Simulation summary

* Mg₅AgAu₆ (Immm): DFT (r2SCAN) N(EF) 0.26 per eV per atom
* Na₂AgCdBr₆ (P1): r2SCAN+rVV10 shifted to the HSE06 gap zero-frequency electronic refractive index 2.38, optical permittivity ε_opt 5.67, 589 nm refractive index 1.92, long-wavelength birefringence 0.611, Δn at 589 nm 0.336, photon energy at which the direct absorption coefficient reaches 1 μm⁻¹ 1.06 eV
* RaBi₆O₄(PO₄)₄ (P1̄): DFT (r2SCAN) O 2p electron count per atom (filled states) 5.0, normalized first moment of the occupied O 2p projected density of states about the VBM -2.53 eV
* Ca₂FeMoO₆ (C2/m): r2SCAN+U E above hull 42 meV atom⁻¹, theoretical density 4.63 g/cm³
* MgMn2Pt3 (P4/mmm): DFT (r2SCAN) highest spin moment in any atom-centred sphere 4.05 μ_B
* Hf₃Ir₇Si₄ (C2/m), Ir-193 Mossbauer data: DFT (r2SCAN) average Mössbauer isomer shift (IS) referenced to iridium metal 0.13 mm/s
* BaMn₂Se₃ (Cmcm): r2SCAN+rVV10 calculated band-gap energy 1.31 eV
* Na₂ZrSiO₅ (P2₁/c): DFT (r2SCAN) hole effective mass along [010] 0.55 m_e